- C (space group Fd-3m), point defect Cr_C, charge 0, spin 1, about Td symmetry, nucleus: C with 4 C at 1.54 Å, 3.56 Å from the atom with the most spin, mean of 6 alike: HSE06 principal ¹³C hyperfine coupling constant of smallest magnitude -0.30 MHz, ¹³C hyperfine principal value A_2 (intermediate in magnitude) -0.33 MHz, ¹³C hyperfine principal value A_zz (largest in magnitude) 1.14 MHz, core-polarization contribution to the ¹³C isotropic hyperfine coupling constant -0.02 MHz
- monoclinic HfO2, nearest-neighbor Y_Hf–Cu_i pair, charge -1, spin 1/2, about C1 symmetry, nucleus: Hf with 7 O at 2.08 to 2.27 Å and 1 Cu at 2.70 Å, 2.7 Å from the atom with the most spin: r²SCAN on HSE06 geometries (remark: hardly checked against measurements for such a metal; this charge is never the stable one; the orbital term is left out, and may be large; the isotropic part lacks core polarization) A_iso(¹⁷⁷Hf) -4.03 MHz, ¹⁷⁷Hf dipolar HFC A_dip (A∥ = A_iso + 2A_dip) 3.65 MHz
- hydroxylated α-Al2O3(0001), with 15.3 bridging OH per nm², band of the O-H stretch of weakly hydrogen-bonded OH bonded to two Al (the higher in wavenumber of 2 such; one mode per cell) at the reacting site before the step O-SiMe3* + TiCl4 → O-TiCl3* + SiMe3Cl (earlier: SiMe3(NMe2) binds at O-H and loses NMe2 as HNMe2), 1.4 nm² cell: PBEsol (remark: not checked against measurements) per-cell infrared absorption intensity for light polarized normal to the surface 61 km/mol
- an O vacancy near the interface of amorphous ZrO2 on amorphous Al2O3, 5.2 Å into the amorphous Al2O3 from interface 1, at a site bonded to 3 Al, Fermi level at the VBM of amorphous ZrO2, against O2 molecules: r2SCAN (remark: one site in one model; not checked against measurements) formation energy of the defect with charge q = +1 5.13 eV, formation energy of the defect with charge q = 0 6.88 eV
- chd* → cyclo[CH2CHCHCHCHCH]* + H* on the (110) facet of Mo precovered with 10.7 F per square nanometre, 1.12 nm² cell, chd: 1,3-cyclohexadiene: harmonic transition-state theory on r²SCAN+rVV10//rev-vdW-DF2 (remark: the same calculation in rev-vdW-DF2 missed its lab check on clean surfaces' barriers; the layer has a lower arrangement that the search missed; the layer rearranges into a higher form than its reference, and a lower one may exist; any barrier to entering the layer is left out; may be too fast, as any rise to the separated fragments isn't counted) log10 γ (reaction probability per gas-phase collision with the surface, no blocking by the layer, 300 °C) 0.0
- Si-Si bond-breaking attack of NH2O⁻(aq) on the SiH(SiH3)F-SiH3 cluster model of silicon, 3 additional explicit water molecules, 1 M etchant, associative mechanism: PBE0-D3(BJ)/SMD//B3LYP-D4 (remark: this method missed its lab check; no saddle was found, so a constrained structure stands in for it) first transition-state free energy referenced to the reactants at infinite separation (silicon–oxygen bond formation, 25 °C) 29.8 kJ/mol, ΔG(TS2, Si–Si cleavage) vs. separated reactants at 25 °C 22.9 kJ/mol
- reaction TiCpCl3* → TiCpCl2* + Cl* on Al-terminated Al3Ti(110) precovered with 7.1 CH3 per nm², periodic surface cell of 1.4 square nanometres: r²SCAN+rVV10//rev-vdW-DF2 (remark: the same calculation in rev-vdW-DF2 missed its lab check on clean surfaces' barriers; an adsorbed state may be short-lived; the layer has a lower arrangement that the search missed; the saddle has no imaginary mode on a rigid slab; the program warned about an electronic state; the search may have missed a lower arrangement of the layer; the layer is metastable) E_TS − E_IS, with the adsorbed reactant as initial state 0.75 eV
- InGaZnO4 (space group P2/m), nearest-neighbor W_In–V_Zn pair, Ga and Zn ordered in rows, charge 0, spin 1/2, on the In site with 6 O at a mean 2.19 Å, about C1 symmetry, nucleus: Ga with 5 O at 1.86 to 2.04 Å, 3.15 Å from the atom with the most spin: HSE06 (remark: sensitive to the k-mesh; the isotropic part lacks core polarization) ⁶⁹Ga principal hyperfine coupling constant (smallest in magnitude) 163 MHz, intermediate-magnitude principal value of the ⁶⁹Ga hyperfine tensor 163 MHz, ⁶⁹Ga A-tensor eigenvalue of largest magnitude 170 MHz
- fourth first-order saddle point for rupture of the In-O bond of the InF2(H2O)-OIn(OH)2(H2O) cluster (a model of In2O3) by HF2⁻ in aqueous solution, 3 further explicit waters, etchant at 1 mol/L, a path on which the metal first binds the new group; at this point: In-O breaks: B3LYP-D4/C-PCM In–O distance to the leaving group 2.847 Å, imaginary frequency (absolute value) 91 cm-1
- the transition state of the gas-phase protolysis Ru(CH2CHCH2)2(cod) + HI → Ru(CH2CHCH2)(cod)I + CH3CHCH2, singlet path, step 2 of 2; cod: 1,5-cyclooctadiene: ωB97X-D3(BJ) H-C bond distance (bond that forms during the reaction) 1.11 Å, Mayer bond index of the H-C bond that the reaction creates 0.87
- non-crystalline In-Ga oxide of metal composition In:Ga = 2:1, O atom (of a hydroxyl; neighbours In at 2.11 Å (which has 6 O), In at 2.14 Å (6 O), In at 2.35 Å (6 O); H at 0.975 Å; 0.97 Å from the defect) at interstitial H (charge -1; as a hydroxyl; nearest metals In at 2.4 Å, In at 2.5 Å, In at 2.5 Å, In at 2.6 Å and Ga at 3.0 Å): LAK ΔSCF on r²SCAN geometries (remark: a learned potential made the glass; metals trap two of the electrons, and in HSE06 such forms are almost never as stable as charge +1; includes a lasting rearrangement of the glass; without the cell's charged background, about 0.2 eV higher per unit of positive charge) core-electron binding energy shift ΔCEBE of O 1s from the O mean in the defect-free film 1.47 eV
- Al2La (space group Fd-3m), randomly placed Al atoms on La sites, 5.9 per 100 lattice sites, or 18% of the La sites, atoms at rest, averaged over directions: LDA + Kubo-Greenwood on PBEsol geometries ρ_0 90.8 micro-ohm cm, residual resistivity per unit defect concentration 15 μΩ cm per % of sites